Relaxed structures from a DFT study of one impact of a neutral 15 eV Ar atom on bare GaN(10-10); incident along the normal, on a line that passes 1.79 Å from N at the top and 1.80 Å from Ga 0.3 Å below the top

They can include metastable forms, forms that only their symmetry keeps from distorting, and reference structures, such as a clean host or a free molecule. Many lattices were held, and may come from another functional. Learned potentials proposed many of the starting structures, and made any amorphous part.

A slab (120 Ga and 120 N atoms), relaxed in r2SCAN with the first 48 atoms held:
240
Lattice="10.8451 0 0 0.9701 18.1897 0 0 0 25.9" pbc="T T F"
N 8.517 0.959 2
N 0.464 2.475 2
N 3.256 3.991 2
N 6.048 5.507 2
N 8.84 7.022 2
N 0.787 8.538 2
N 3.579 10.054 2
N 6.371 11.57 2
N 9.163 13.085 2
N 1.111 14.601 2
N 3.903 16.117 2
N 6.695 17.633 2
Ga 1.319 0.9 2.248
Ga 4.111 2.416 2.248
Ga 6.903 3.932 2.249
Ga 9.695 5.448 2.248
Ga 1.642 6.963 2.248
Ga 4.434 8.479 2.248
Ga 7.226 9.995 2.248
Ga 10.019 11.511 2.248
Ga 1.966 13.027 2.249
Ga 4.758 14.543 2.248
Ga 7.55 16.058 2.248
Ga 10.342 17.574 2.248
Ga 6.825 0.746 2.797
Ga 9.617 2.262 2.797
Ga 1.564 3.777 2.797
Ga 4.356 5.293 2.797
Ga 7.148 6.809 2.797
Ga 9.941 8.325 2.797
Ga 1.888 9.841 2.797
Ga 4.68 11.357 2.797
Ga 7.472 12.872 2.797
Ga 10.264 14.388 2.797
Ga 2.211 15.904 2.797
Ga 5.003 17.42 2.797
N 3.105 0.939 2.881
N 5.897 2.455 2.882
N 8.69 3.97 2.882
N 0.637 5.486 2.881
N 3.429 7.002 2.881
N 6.221 8.518 2.881
N 9.013 10.033 2.881
N 0.96 11.549 2.882
N 3.752 13.065 2.882
N 6.544 14.581 2.881
N 9.336 16.097 2.881
N 1.283 17.613 2.881
N 7.1 0.206 4.729
N 9.893 1.723 4.729
N 1.839 3.238 4.729
N 4.632 4.755 4.729
N 7.423 6.269 4.729
N 10.217 7.786 4.729
N 2.162 9.301 4.729
N 4.956 10.818 4.729
N 7.747 12.333 4.729
N 10.54 13.85 4.729
N 2.486 15.364 4.729
N 5.279 16.881 4.729
Ga 10.821 0.021 4.778
Ga 2.764 1.536 4.778
Ga 5.56 3.053 4.778
Ga 8.348 4.568 4.778
Ga 11.144 6.084 4.778
Ga 3.088 7.599 4.778
Ga 5.883 9.116 4.778
Ga 8.672 10.631 4.778
Ga 11.467 12.148 4.778
Ga 3.411 13.662 4.778
Ga 6.207 15.179 4.778
Ga 8.995 16.694 4.778
Ga 8.2 1.505 5.636
Ga 10.993 3.025 5.638
Ga 2.939 4.537 5.636
Ga 5.732 6.057 5.638
Ga 8.523 7.569 5.636
Ga 11.316 9.089 5.638
Ga 3.263 10.6 5.636
Ga 6.055 12.12 5.638
Ga 8.847 13.632 5.636
Ga 11.639 15.152 5.638
Ga 3.586 16.664 5.636
Ga 6.379 18.183 5.638
N 1.686 0.196 5.654
N 4.476 1.714 5.654
N 7.271 3.227 5.654
N 10.061 4.746 5.654
N 2.01 6.259 5.654
N 4.8 7.777 5.654
N 7.594 9.29 5.654
N 10.384 10.809 5.654
N 2.333 12.322 5.654
N 5.123 13.841 5.654
N 7.917 15.354 5.654
N 10.707 16.872 5.654
Ga 1.391 0.766 7.5
N 8.513 0.963 7.488
Ga 4.18 2.28 7.501
N 0.461 2.479 7.489
Ga 6.976 3.798 7.5
N 3.252 3.995 7.488
Ga 9.764 5.312 7.501
N 6.045 5.511 7.489
Ga 1.715 6.829 7.5
N 8.836 7.027 7.488
Ga 4.504 8.343 7.501
N 0.784 8.542 7.489
Ga 7.299 9.861 7.5
N 3.575 10.058 7.488
Ga 10.088 11.375 7.501
N 6.368 11.574 7.489
Ga 2.038 12.893 7.5
N 9.16 13.09 7.488
Ga 4.827 14.407 7.501
N 1.107 14.605 7.489
Ga 7.622 15.924 7.5
N 3.899 16.122 7.488
Ga 10.411 17.438 7.501
N 6.692 17.637 7.489
Ga 6.813 0.769 8.396
N 3.088 0.965 8.417
Ga 9.603 2.282 8.397
N 5.881 2.482 8.415
Ga 1.552 3.801 8.396
N 8.672 3.997 8.417
Ga 4.342 5.314 8.398
N 0.62 5.513 8.416
Ga 7.136 6.832 8.396
N 3.411 7.029 8.417
Ga 9.926 8.345 8.398
N 6.205 8.545 8.416
Ga 1.876 9.864 8.396
N 8.995 10.06 8.417
Ga 4.665 11.377 8.397
N 0.944 11.576 8.415
Ga 7.46 12.895 8.396
N 3.735 13.092 8.417
Ga 10.25 14.409 8.398
N 6.528 14.608 8.416
Ga 2.199 15.927 8.396
N 9.319 16.123 8.417
Ga 4.989 17.44 8.398
N 1.267 17.64 8.415
Ga 10.833 0.003 10.273
N 7.113 0.213 10.25
Ga 2.778 1.518 10.274
N 9.903 1.729 10.252
Ga 5.572 3.035 10.273
N 1.852 3.244 10.25
Ga 8.362 4.55 10.274
N 4.643 4.76 10.252
Ga 11.156 6.067 10.273
N 7.437 6.276 10.25
Ga 3.101 7.581 10.274
N 10.227 7.792 10.252
Ga 5.895 9.098 10.273
N 2.176 9.307 10.25
Ga 8.685 10.613 10.274
N 4.966 10.824 10.252
Ga 11.48 12.13 10.273
N 7.76 12.339 10.25
Ga 3.424 13.645 10.274
N 10.55 13.855 10.252
Ga 6.219 15.162 10.273
N 2.499 15.371 10.25
Ga 9.009 16.676 10.274
N 5.289 16.887 10.252
Ga 5.403 0.036 11.131
Ga 8.191 1.555 11.131
Ga 10.987 3.068 11.131
Ga 2.93 4.586 11.131
Ga 5.727 6.1 11.131
Ga 8.514 7.618 11.131
Ga 11.311 9.131 11.131
Ga 3.253 10.65 11.131
Ga 6.05 12.163 11.131
Ga 8.838 13.681 11.131
Ga 11.634 15.194 11.131
Ga 3.577 16.713 11.131
N 1.676 0.222 11.186
N 4.469 1.736 11.185
N 7.261 3.253 11.186
N 10.053 4.768 11.185
N 2 6.285 11.186
N 4.792 7.8 11.185
N 7.584 9.316 11.186
N 10.377 10.831 11.185
N 2.323 12.348 11.186
N 5.116 13.863 11.185
N 7.907 15.38 11.186
N 10.7 16.895 11.185
N 8.528 0.968 13.034
N 0.481 2.482 13.036
N 3.267 3.999 13.035
N 6.066 5.514 13.036
N 8.852 7.031 13.034
N 0.805 8.545 13.036
N 3.591 10.063 13.034
N 6.389 11.577 13.036
N 9.175 13.094 13.035
N 1.128 14.608 13.036
N 3.914 16.126 13.034
N 6.712 17.64 13.036
Ga 1.399 0.766 13.127
Ga 4.184 2.282 13.124
Ga 6.983 3.798 13.127
Ga 9.768 5.313 13.124
Ga 1.722 6.83 13.127
Ga 4.507 8.345 13.124
Ga 7.307 9.861 13.127
Ga 10.091 11.377 13.124
Ga 2.046 12.893 13.127
Ga 4.831 14.408 13.124
Ga 7.63 15.924 13.127
Ga 10.415 17.44 13.124
Ga 6.742 0.937 13.675
Ga 9.541 2.445 13.673
Ga 1.481 3.968 13.675
Ga 4.28 5.477 13.673
Ga 7.065 7 13.675
Ga 9.865 8.509 13.673
Ga 1.804 10.031 13.675
Ga 4.604 11.54 13.673
Ga 7.389 13.063 13.675
Ga 10.188 14.572 13.673
Ga 2.128 16.095 13.675
Ga 4.927 17.603 13.673
N 3.086 0.983 13.942
N 5.873 2.505 13.94
N 8.67 4.014 13.942
N 0.612 5.537 13.94
N 3.409 7.046 13.942
N 6.197 8.569 13.94
N 8.994 10.077 13.942
N 0.936 11.6 13.94
N 3.733 13.109 13.942
N 6.52 14.632 13.94
N 9.317 16.141 13.942
N 1.259 17.663 13.94
